Simulation summary

r2SCAN with semicore states predicts that an O atom (bonded to 3 Ga at 1.85 to 1.94 Å) in Ga₂O₃ (amorphous) (quenched, defect-free, sample ID 8) (remark: such values missed their lab check; a learned potential made the glass) has a ¹⁷O quadrupole coupling C_Q (eQV_zz/h) of 5.14 MHz.
LAK on r2SCAN geometries predicts that an O atom (bonded to 3 In and 1 Zn at 2.04 to 2.22 Å) in amorphous In-Ga-Zn oxide (In:Ga:Zn = 3:2:1) (defect-free, quenched sample 7) (remark: such values missed their lab check; a learned potential made the glass) has a ¹⁷O quadrupole coupling C_Q (eQV_zz/h) of 3.30 MHz.
LAK on r2SCAN geometries gives an O atom (bonded to 3 In at 2.03 to 2.15 Å) (the higher in coupling of 2 such) in In₂O₃ (amorphous) (quenched, defect-free, sample ID 7) (remark: such values missed their lab check; a learned potential made the glass) a ¹⁷O quadrupole coupling C_Q (eQV_zz/h) of 3.97 MHz.
r2SCAN with semicore states gives an O atom (bonded to 2 Ga and 1 Zn at 1.83 to 2.01 Å) in amorphous Ga-Zn oxide (Ga:Zn = 1:5) (defect-free, quenched sample 4) (remark: such values missed their lab check; a learned potential made the glass) a ¹⁷O quadrupole coupling C_Q (eQV_zz/h) of 5.04 MHz.
LAK on r2SCAN geometries predicts that an O atom (bonded to 3 Ga; 2.67 Å from the defect) at interstitial H (charge -1; as H on metal; nearest metals Ga at 1.5 Å, Ga at 2.5 Å, Ga at 3.0 Å, Ga at 3.1 Å and Ga at 3.3 Å) in amorphous oxide of In and Ga in the atomic ratio 1:2 (remark: such values missed their lab check; a learned potential made the glass; usually not the lowest form at this charge) has a ¹⁷O quadrupole coupling C_Q (eQV_zz/h) of 5.14 MHz.
r²SCAN predicts that an O atom (bonded to 1 In, 1 Ga and 2 Zn; 3.86 Å from the defect) at interstitial H (charge -1; as a hydroxyl; nearest metals Ga at 2.3 Å, Ga at 2.4 Å, In at 2.8 Å, In at 2.8 Å and Zn at 2.9 Å) in amorphous In-Ga-Zn oxide (In:Ga:Zn = 1:1:2) (remark: such values missed their lab check; a learned potential made the glass; it may ionize in a larger cell; metals trap two of the electrons, and in HSE06 such forms are almost never as stable as charge +1; includes a lasting rearrangement of the glass) has a ¹⁷O quadrupole coupling C_Q (eQV_zz/h) of 2.98 MHz and a quadrupolar asymmetry parameter η_Q of 0.77.
r²SCAN gives an O atom (bonded to 3 In and 1 Zn; 3.11 Å from the defect) at an O vacancy with one H 3.5 Å away (charge -1; as H on metal; the missing O was bonded to 3 In and 1 Zn; the metals nearest to the vacant site are In at 1.9 Å, In at 2.2 Å, In at 2.2 Å, In at 2.4 Å and Zn at 2.9 Å) in amorphous 4:2:3 indium-gallium-zinc oxide (remark: such values missed their lab check; a learned potential made the glass; it may ionize in a larger cell; metals trap two of the electrons, and in HSE06 such forms are almost never as stable as charge +1) a ¹⁷O quadrupole coupling C_Q (eQV_zz/h) of 2.24 MHz and a quadrupolar asymmetry parameter η_Q of 0.51.
HSE06 on r2SCAN geometries predicts that an O atom (bonded to 3 Ga; to 2 Ga and 1 Zn without the defect; 2.47 Å from the defect) at interstitial H (charge -1; as a hydroxyl; nearest metals Ga at 2.4 Å, Ga at 2.5 Å, Ga at 2.9 Å, Ga at 3.0 Å and Ga at 3.2 Å) in amorphous oxide of Ga and Zn in the atomic ratio 5:1 (remark: such values missed their lab check; a learned potential made the glass; metals trap two of the electrons; includes a lasting rearrangement of the glass) has a ¹⁷O quadrupole coupling C_Q (eQV_zz/h) of 5.95 MHz.
HSE06 on r2SCAN geometries predicts that an O atom (bonded to 3 Ga; 3.09 Å from the defect) at an O vacancy (charge 0; the missing O was bonded to 1 In and 2 Ga; nearest metals Ga at 1.6 Å, Ga at 1.6 Å, In at 2.3 Å, Ga at 3.5 Å and Ga at 3.8 Å) in amorphous 2:3:1 indium-gallium-zinc oxide (remark: such values missed their lab check; a learned potential made the glass) has a ¹⁷O quadrupole coupling C_Q (eQV_zz/h) of 5.87 MHz.
LAK on r2SCAN geometries predicts that an O atom (bonded to 3 In and 1 Zn; 2.98 Å from the defect) at an O vacancy (charge 0; the missing O was bonded to 1 In and 2 Ga; nearest metals In at 1.6 Å, Ga at 1.7 Å, Ga at 2.2 Å, Zn at 3.4 Å and Zn at 3.5 Å) in amorphous In-Ga-Zn oxide (In:Ga:Zn = 2:1:1) (remark: such values missed their lab check; a learned potential made the glass; the sign means little, as η is near 1) has a ¹⁷O quadrupole coupling C_Q (eQV_zz/h) of 1.70 MHz.
HSE06 on r2SCAN geometries gives an O atom (bonded to 3 In; to 4 In without the defect; 3.34 Å from the defect) at an O vacancy (charge 0; the missing O was bonded to 3 In; nearest metals In at 1.8 Å, In at 1.9 Å, In at 2.4 Å, Zn at 3.0 Å and In at 3.8 Å) in amorphous oxide of In and Zn in the atomic ratio 5:1 (remark: such values missed their lab check; a learned potential made the glass) a ¹⁷O quadrupole coupling C_Q (eQV_zz/h) of 3.80 MHz.
LAK on r2SCAN geometries gives an O atom (bonded to 3 In and 1 Zn; 1.68 Å from the defect) at interstitial H (charge -1; as a hydroxyl; nearest metals In at 2.6 Å, Zn at 2.6 Å, Zn at 2.6 Å, In at 2.7 Å and In at 2.8 Å) in amorphous 2:1:2 indium-gallium-zinc oxide (remark: such values missed their lab check; a learned potential made the glass; it may ionize in a larger cell; metals trap two of the electrons, and in HSE06 such forms are almost never as stable as charge +1; the sign means little, as η is near 1) a ¹⁷O quadrupole coupling C_Q (eQV_zz/h) of -2.37 MHz.
LAK on r2SCAN geometries gives an O atom (bonded to 1 Ga and 3 Zn; 2.76 Å from the defect) at interstitial H (charge -1; as H on metal; nearest metals Zn at 1.7 Å, Ga at 1.7 Å, Zn at 2.5 Å, Zn at 2.9 Å and Zn at 3.1 Å) in amorphous 1:3:6 indium-gallium-zinc oxide (remark: such values missed their lab check; a learned potential made the glass; usually not the lowest form at this charge) a ¹⁷O quadrupole coupling C_Q (eQV_zz/h) of -1.95 MHz.
r²SCAN predicts that an O atom (bonded to 1 In and 2 Ga; 2.92 Å from the defect) at an O vacancy holding two H (charge 0; as two H on metals; the missing O was bonded to 1 In, 1 Ga and 1 Zn; nearest metals Ga at 1.7 Å, Zn at 2.1 Å, In at 2.3 Å, Ga at 3.3 Å and Ga at 3.7 Å) in amorphous 1:4:1 indium-gallium-zinc oxide (remark: such values missed their lab check; a learned potential made the glass) has a ¹⁷O quadrupole coupling C_Q (eQV_zz/h) of 6.03 MHz and a quadrupolar asymmetry parameter η_Q of 0.15.
r2SCAN with semicore states gives an O atom (bonded to 2 In and 1 Ga at 1.80 to 2.20 Å) in amorphous oxide of In and Ga in the atomic ratio 2:1 (quenched, defect-free, sample ID 4) (remark: such values missed their lab check; a learned potential made the glass) a ¹⁷O quadrupole coupling C_Q (eQV_zz/h) of 4.37 MHz.
r²SCAN predicts that an O atom (bonded to 3 In; 2.79 Å from the defect) at an O vacancy holding two H (charge +2; as one H on metal and a hydroxyl; the missing O was bonded to 4 In; nearest metals In at 2.1 Å, In at 2.3 Å, In at 2.5 Å, In at 2.6 Å and Ga at 3.3 Å) in amorphous In-Ga-Zn oxide (In:Ga:Zn = 4:1:1) (remark: such values missed their lab check; a learned potential made the glass) has a ¹⁷O quadrupole coupling C_Q (eQV_zz/h) of 6.05 MHz and a quadrupolar asymmetry parameter η_Q of 0.37.
LAK on r2SCAN geometries gives an O atom (bonded to 4 In at 2.02 to 2.24 Å) in amorphous oxide of In and Ga in the atomic ratio 3:1 (quenched, defect-free, sample ID 6) (remark: such values missed their lab check; a learned potential made the glass) a ¹⁷O quadrupole coupling C_Q (eQV_zz/h) of -2.23 MHz.
HSE06 on r2SCAN geometries gives an O atom (bonded to 2 In and 1 Zn; 3.14 Å from the defect) at an O vacancy (charge +2; the missing O was bonded to 3 In; nearest metals In at 2.4 Å, In at 2.5 Å, Zn at 2.8 Å, In at 3.2 Å and In at 3.4 Å) in amorphous oxide of In and Zn in the atomic ratio 2:1 (remark: such values missed their lab check; a learned potential made the glass) a ¹⁷O quadrupole coupling C_Q (eQV_zz/h) of 4.01 MHz.
HSE06 on r2SCAN geometries gives an O atom (bonded to 4 Zn; 3.16 Å from the defect) at an O vacancy (charge 0; the missing O was bonded to 1 In and 3 Zn; nearest metals In at 1.4 Å, Zn at 1.9 Å, Zn at 2.0 Å, Zn at 2.2 Å and Zn at 3.2 Å) in amorphous 2:1:3 indium-gallium-zinc oxide (remark: such values missed their lab check; a learned potential made the glass) a ¹⁷O quadrupole coupling C_Q (eQV_zz/h) of 2.35 MHz.
r²SCAN predicts that an O atom (bonded to 4 Zn; 3.00 Å from the defect) at interstitial H (charge +1; as a hydroxyl; nearest metals Zn at 2.2 Å, Ga at 2.5 Å, Zn at 2.5 Å, Zn at 2.9 Å and Ga at 3.0 Å) in amorphous oxide of Ga and Zn in the atomic ratio 1:2 (remark: such values missed their lab check; a learned potential made the glass) has a ¹⁷O quadrupole coupling C_Q (eQV_zz/h) of -2.06 MHz and a quadrupolar asymmetry parameter η_Q of 0.30.
HSE06 on r2SCAN geometries predicts that an O atom (bonded to 1 Ga and 2 Zn; 3.87 Å from the defect) at interstitial H (charge -1; as a hydroxyl; nearest metals Ga at 2.4 Å, Zn at 2.5 Å, Zn at 2.5 Å, Ga at 2.8 Å and Ga at 3.0 Å) in amorphous Ga-Zn oxide (Ga:Zn = 1:1) (remark: such values missed their lab check; a learned potential made the glass; metals trap two of the electrons) has a ¹⁷O quadrupole coupling C_Q (eQV_zz/h) of 5.57 MHz.
LAK on r2SCAN geometries predicts that an O atom (bonded to 1 In and 2 Ga; to 3 Ga without the defect; 3.99 Å from the defect) at interstitial H (charge -1; as a hydroxyl; nearest metals Ga at 2.6 Å, Ga at 2.6 Å, Ga at 2.7 Å, Ga at 2.8 Å and Ga at 3.0 Å) in amorphous oxide of In and Ga in the atomic ratio 1:5 (remark: such values missed their lab check; a learned potential made the glass; metals trap two of the electrons, and in HSE06 such forms are almost never as stable as charge +1; includes a lasting rearrangement of the glass) has a ¹⁷O quadrupole coupling C_Q (eQV_zz/h) of 2.29 MHz.
r2SCAN with semicore states gives an O atom (bonded to 3 In at 2.09 to 2.21 Å) (the higher in coupling of 2 such) in amorphous In-Ga-Zn oxide (In:Ga:Zn = 10:1:1) (defect-free, quenched sample 5) (remark: such values missed their lab check; a learned potential made the glass) a ¹⁷O quadrupole coupling C_Q (eQV_zz/h) of 4.71 MHz.
HSE06 on r2SCAN geometries predicts that an O atom (bonded to 2 Ga and 1 Zn; 2.89 Å from the defect) at an O vacancy (charge 0; the missing O was bonded to 1 In and 2 Ga; nearest metals Ga at 1.4 Å, Ga at 1.5 Å, In at 3.3 Å, In at 3.4 Å and Ga at 3.5 Å) in amorphous In-Ga-Zn oxide (In:Ga:Zn = 1:2:1) (remark: such values missed their lab check; a learned potential made the glass; includes a lasting rearrangement of the glass) has a ¹⁷O quadrupole coupling C_Q (eQV_zz/h) of 5.65 MHz.